Simulation summary

tetragonal NZr<sub>2</sub> in P4<sub>2</sub>/mnm by r2SCAN => shear modulus 71 GPa, Young's modulus 190 GPa
cubic BaHgSe<sub>2</sub> in Pa-3 by r2SCAN+rVV10 => shear modulus 10 GPa, Young's modulus 27 GPa
monoclinic BiO<sub>4</sub>Y in P2/c by r2SCAN => shear modulus 43 GPa, Young's modulus 116 GPa
hexagonal BLiMg in P6<sub>3</sub>/mmc by r2SCAN => shear modulus 36 GPa, Young's modulus 85 GPa
TlYTe2 in R-3m by r2SCAN+rVV10 => shear modulus 22 GPa, Young's modulus 55 GPa
rhombohedral AuNa<sub>3</sub>S<sub>2</sub> in R-3c by r2SCAN+rVV10 => shear modulus 16 GPa, Young's modulus 41 GPa
tetragonal Ir<sub>2</sub>NiOs<sub>2</sub> in I4/mmm by r2SCAN => shear modulus 205 GPa, Young's modulus 512 GPa
hexagonal Cu<sub>2</sub>LiSn in P6<sub>3</sub>/mmc by r2SCAN => shear modulus 51 GPa, Young's modulus 127 GPa
tetragonal Co<sub>2</sub>NiTi in P4/mmm by r2SCAN => shear modulus 99 GPa, Young's modulus 253 GPa
rhombohedral N<sub>2</sub>NbRb in R-3m by PBE => shear modulus 82 GPa, Young's modulus 200 GPa
tetragonal B<sub>2</sub>BaRh<sub>2</sub> in I4/mmm by PBE => shear modulus 51 GPa, Young's modulus 129 GPa
hexagonal Br<sub>2</sub>Cu<sub>2</sub>La<sub>3</sub> in P-6m2 by r2SCAN => shear modulus 14 GPa, Young's modulus 38 GPa
MgCu2-type Pt<sub>2</sub>Tm by PBE => shear modulus 75 GPa, Young's modulus 196 GPa
orthorhombic C<sub>4</sub>NVW<sub>4</sub> in Pmm2 by r2SCAN => shear modulus 285 GPa, Young's modulus 686 GPa
hexagonal Au<sub>2</sub>BaCu<sub>3</sub> in P6/mmm by r2SCAN => shear modulus 28 GPa, Young's modulus 76 GPa
trigonal AlMn<sub>2</sub>O<sub>6</sub>Rb in P-31m by r2SCAN+rVV10 => shear modulus 38 GPa, Young's modulus 97 GPa
orthorhombic CuGaGeNi<sub>5</sub> in Pmm2 by r2SCAN => shear modulus 57.4 GPa, Young's modulus 157 GPa
CsNbTeO6 in Imma by r2SCAN => shear modulus 93 GPa, Young's modulus 224 GPa
cubic Re<sub>2</sub>ScTa in Fm-3m by r2SCAN => shear modulus 92 GPa, Young's modulus 244 GPa
rhombohedral Mo<sub>3</sub>SnTi in R3m, spin-paired calculation by r2SCAN => shear modulus 90 GPa, Young's modulus 236 GPa
rock-salt baria in Fm-3m by r2SCAN => shear modulus 37 GPa, Young's modulus 96 GPa; vs observed: shear modulus = 36.7 GPa (rock salt, 280 K, adiabatic, Hill average of single-crystal constants, ultrasonic pulse)
NaO<sub>6</sub>ScSi<sub>2</sub> pyroxene by r2SCAN => shear modulus 64 GPa, Young's modulus 162 GPa
orthorhombic PdSiTi in Pnma by r2SCAN => shear modulus 94 GPa, Young's modulus 241 GPa
orthorhombic B<sub>2</sub>Ir<sub>2</sub>Lu in Fddd by r2SCAN => shear modulus 60 GPa, Young's modulus 165 GPa